Simulation summary

According to RPBE on r²SCAN geometries, an excess Pd atom in non-crystalline Ru50Ti50 (starting positions at the largest voids, after relaxation, mean over sites) (remark: the same calculation in r2SCAN missed its lab check; a learned potential made the glass; single hops understate the barrier to diffusion) has a minimum single-hop barrier of 1.12 eV.
According to r2SCAN, an extra Zr atom in amorphous TiSi (relaxed from the largest voids, mean over sites) (remark: this method missed its lab check; a learned potential made the glass; single hops understate the barrier to diffusion) has a minimum single-hop barrier of 2.54 eV and an E_sol at the TS of the minimum-barrier hop (vs. bulk Zr) of 2.00 eV.
At the RPBE on r²SCAN geometries level, an excess Li atom in non-crystalline Ti38B25N37 (starting positions at the largest voids, after relaxation, mean over sites) (remark: the same calculation in r2SCAN missed its lab check; a learned potential made the glass; other atoms move most in some hops; single hops understate the barrier to diffusion) shows a minimum single-hop barrier of 1.10 eV and an E_sol at the TS of the minimum-barrier hop (vs. bulk Li) of 0.41 eV.
According to r2SCAN, an excess Mg atom in non-crystalline Mo2C (starting positions at the largest voids, after relaxation, mean over sites) (remark: this method missed its lab check; a learned potential made the glass; single hops understate the barrier to diffusion) has a minimum single-hop barrier of 1.85 eV and an E_sol at the TS of the minimum-barrier hop (vs. bulk Mg) of 3.59 eV.
According to RPBE on r²SCAN geometries, an excess Nb atom in non-crystalline TaC (starting positions at the largest voids, after relaxation, mean over sites) (remark: the same calculation in r2SCAN missed its lab check; a learned potential made the glass; the glass settled further at some sites; other atoms move most in some hops; single hops understate the barrier to diffusion) has a minimum single-hop barrier of 2.10 eV.
At the r2SCAN level, an excess Nb atom in non-crystalline W4N (starting positions at the largest voids, after relaxation, mean over sites) (remark: this method missed its lab check; a learned potential made the glass; some hops end in hardly any well; other atoms move most in some hops; single hops understate the barrier to diffusion) shows a minimum single-hop barrier of 2.69 eV and an E_sol at the TS of the minimum-barrier hop (vs. bulk Nb) of 3.02 eV.
According to PBEsol on r²SCAN geometries, an excess V atom in non-crystalline Ru50Ti50 (starting positions at the largest voids, after relaxation, mean over sites) (remark: the same calculation in r2SCAN missed its lab check; a learned potential made the glass; other atoms move most in some hops; single hops understate the barrier to diffusion) has a minimum single-hop barrier of 1.13 eV.
At the PBEsol on r²SCAN geometries level, an extra Be atom in amorphous TiSi (relaxed from the largest voids, mean over sites) (remark: the same calculation in r2SCAN missed its lab check; a learned potential made the glass; some hops end in hardly any well; single hops understate the barrier to diffusion) shows a minimum single-hop barrier of 0.97 eV and an E_sol at the TS of the minimum-barrier hop (vs. bulk Be) of 0.99 eV.
According to PBEsol on r²SCAN geometries, an extra Na atom in amorphous Ru70Ta30 (relaxed from the largest voids, mean over sites) (remark: the same calculation in r2SCAN missed its lab check; a learned potential made the glass; some hops end in hardly any well; a lower path may be missing; single hops understate the barrier to diffusion) has a minimum single-hop barrier of 1.90 eV.
At the r2SCAN level, an extra B atom in amorphous Ti42Si8N50 (relaxed from the largest voids, mean over sites) (remark: this method missed its lab check; a learned potential made the glass; other atoms move most in some hops; some hops don't start from their lowest state; single hops understate the barrier to diffusion) shows a minimum single-hop barrier of 1.33 eV and an E_sol at the TS of the minimum-barrier hop (vs. bulk B) of 1.57 eV.
According to PBEsol on r²SCAN geometries, an extra Bi atom in amorphous Ni50Zr50 (relaxed from the largest voids, mean over sites) (remark: the same calculation in r2SCAN missed its lab check; a learned potential made the glass; single hops understate the barrier to diffusion) has a minimum single-hop barrier of 1.28 eV.
At the RPBE on r²SCAN geometries level, an excess Hf atom in non-crystalline Ru50Zr50 (starting positions at the largest voids, after relaxation, mean over sites) (remark: the same calculation in r2SCAN missed its lab check; a learned potential made the glass; other atoms move most in some hops; single hops understate the barrier to diffusion) shows a minimum single-hop barrier of 1.19 eV.